Calculated properties

Crystal & System & Method & Remark & Lower limit of log10 of the uptake rate on oxidised W over that on SiO2 (150 °C) & Upper limit of log10 of the uptake rate on oxidised W over that on SiO2 (150 °C) \\
\hline
amorphous WO3 with 4.1 OH per nm² (a model of tungsten's native oxide) versus amorphous SiO2 with 4.1 OH per nm² & initial uptake of (ethylcyclopentadienyl)(pyrrolyl)ruthenium with no inhibitor, precursor at 10 Pa & transition-state theory on r2SCAN+rVV10 (no better than guessing on published processes) & this method missed its lab check on sticking probabilities; first steps on ideal surfaces, not a film's selectivity; one patch of a glass that a learned potential made; the limits are for a further step that takes 1 s or no time; the slab has a lower form; this approach missed its lab check on selectivity; uptake on SiO2 is rough & 0.0 & 7.1 \\